First-principles data

We ran r2SCAN+rVV10 on MoTeSe on PtTeS and found that its binding energy is 16.7 meV/Å², its spacing is 3.33 Å and its interface dipole is -0.225 eV.
We ran r2SCAN+rVV10 on 1L-ZrNCl/1L-GeI2 and found that its binding energy is 10.9 meV/Å², its spacing is 3.57 Å and its interface dipole is -0.0266 eV.
When 1L-MoSSe/1L-HfS2 is calculated with r2SCAN+rVV10, the binding energy is 15.7 meV/Å², the spacing is 3.42 Å and the interface dipole is -0.0579 eV.
When 1L-GaS/1L-arsenene is calculated with r2SCAN+rVV10, the binding energy is 11.5 meV/Å², the spacing is 3.63 Å and the interface dipole is -0.0789 eV.
We ran r2SCAN+rVV10 on 1L-In2Se3-oct/1L-arsenene and found that its binding energy is 12.9 meV/Å², its spacing is 3.49 Å and its interface dipole is 0.220 eV.
We ran r2SCAN+rVV10 on 1L-ZrSSe/1L-WSeTe (remark: unreliable, as it has next to no gap) and found that its binding energy is 16.3 meV/Å², its spacing is 3.67 Å and its interface dipole is 0.485 eV.
We ran r2SCAN+rVV10 on Bi2Se3 on WSTe (remark: unreliable, as it has next to no gap) and found that its binding energy is 16.5 meV/Å², its spacing is 3.61 Å and its interface dipole is 0.523 eV.
When 1L-PtO2/1L-BiITe is calculated with r2SCAN+rVV10, the binding energy is 14.9 meV/Å² and the spacing is 3.05 Å.
When 1L-CH/1L-CdI2 is calculated with r2SCAN+rVV10, the binding energy is 10.9 meV/Å², the spacing is 2.97 Å and the interface dipole is -0.00117 eV.
We ran r2SCAN+rVV10 on 1L-Cu2WS4/1L-PtSe2 and found that its binding energy is 13.6 meV/Å², its spacing is 3.28 Å and its interface dipole is 0.0159 eV.
When PdS2 on MoSeTe is calculated with r2SCAN+rVV10, the binding energy is 16.9 meV/Å², the spacing is 3.50 Å and the interface dipole is 0.0668 eV.
We ran r2SCAN+rVV10 on PbO on BiITe and found that its binding energy is 11.1 meV/Å², its spacing is 3.74 Å and its interface dipole is -0.160 eV.
We ran r2SCAN+rVV10 on 1L-MoxW1−xS2 (x = 0.5)/1L-PtSe2 and found that its binding energy is 16.0 meV/Å², its spacing is 3.41 Å and its interface dipole is 0.0342 eV.
When Sb2Te2Se on MoTeS is calculated with r2SCAN+rVV10, the binding energy is 16.6 meV/Å², the spacing is 3.47 Å and the interface dipole is -0.171 eV.
When 1L-CdCl2/1L-MgAl2Se4 is calculated with r2SCAN+rVV10, the binding energy is 9.96 meV/Å², the spacing is 3.48 Å and the interface dipole is -0.0326 eV.
When BiTeCl on BiClTe is calculated with r2SCAN+rVV10, the binding energy is 9.59 meV/Å², the spacing is 3.46 Å and the interface dipole is 0.0194 eV.
When WSe2 on ZrSe2 is calculated with r2SCAN+rVV10, the binding energy is 15.6 meV/Å², the spacing is 3.51 Å and the interface dipole is -0.101 eV.
When 1L-ZnPS3/1L-MoSe2 is calculated with r2SCAN+rVV10, the binding energy is 15.5 meV/Å², the spacing is 3.54 Å and the interface dipole is -0.0455 eV.
We ran r2SCAN+rVV10 on 1L-CaI2/1L-ZrSe2 and found that its binding energy is 9.98 meV/Å², its spacing is 3.61 Å and its interface dipole is -0.134 eV.
When MgBr2 on ZrS3 is calculated with r2SCAN+rVV10, the binding energy is 12.0 meV/Å², the spacing is 3.51 Å and the interface dipole is -0.0342 eV.
When 1L-MoxW1−xTe2 (x = 0.5)/1L-HfS2 is calculated with r2SCAN+rVV10 (remark: unreliable, as it has next to no gap), the binding energy is 15.8 meV/Å², the spacing is 3.60 Å and the interface dipole is -0.161 eV.
When 1L-ZrSe3/1L-MoO3 is calculated with r2SCAN+rVV10 (remark: unreliable, as it has next to no gap), the binding energy is 11.7 meV/Å² and the spacing is 3.03 Å.
We ran r2SCAN+rVV10 on 1L-LaOI/1L-PtSe2 and found that its binding energy is 11.6 meV/Å², its spacing is 3.64 Å and its interface dipole is -0.128 eV.
We ran r2SCAN+rVV10 on 1L-antimonene/1L-MoSi2N4 and found that its binding energy is 14.3 meV/Å², its spacing is 3.67 Å and its interface dipole is 0.167 eV.
When 1L-HfS2/1L-PdSe2 is calculated with r2SCAN+rVV10, the binding energy is 14.1 meV/Å², the spacing is 3.24 Å and the interface dipole is 0.0883 eV.
When 1L-MoxW1−xS2 (x = 0.5)/1L-HfSe2 is calculated with r2SCAN+rVV10, the binding energy is 15.6 meV/Å², the spacing is 3.43 Å and the interface dipole is -0.00784 eV.
When 1L-InSe/1L-MgPSe3 is calculated with r2SCAN+rVV10, the binding energy is 11.5 meV/Å², the spacing is 3.52 Å and the interface dipole is 0.0526 eV.
When 1L-MoxW1−xTe2 (x = 0.25)/1L-HfSe2 is calculated with r2SCAN+rVV10 (remark: unreliable, as it has next to no gap), the binding energy is 15.6 meV/Å², the spacing is 3.67 Å and the interface dipole is -0.135 eV.
We ran r2SCAN+rVV10 on 1L-ZrSeS/1L-GaSe and found that its binding energy is 12.9 meV/Å², its spacing is 3.43 Å and its interface dipole is 0.102 eV.
When 1L-LaOBr/1L-PtSe2 is calculated with r2SCAN+rVV10, the binding energy is 11.5 meV/Å², the spacing is 3.52 Å and the interface dipole is -0.104 eV.
We ran r2SCAN+rVV10 on 1L-BiOCl/1L-WSeTe (remark: unreliable, as it has next to no gap) and found that its binding energy is 14.0 meV/Å², its spacing is 3.59 Å and its interface dipole is -0.0211 eV.
We ran r2SCAN+rVV10 on 1L-MgBr2/1L-HfNCl and found that its binding energy is 10.9 meV/Å², its spacing is 3.45 Å and its interface dipole is 0.0119 eV.